Formula, Space group, System, Method, "Near-Fermi-level density of states (DOS, window half-width ≈ 0.4 eV) [states/eV per atom]"
Zr6BiSb, Pm-3, "neutral Bi-on-Sb antisite, 32-atom cell", PBEsol, 1.306
Cu4AgTi3, Pmm2, "neutral missing copper atom (V_Cu) (next to 4 Cu and 8 Ti), 32-atom cell", r2SCAN, 0.783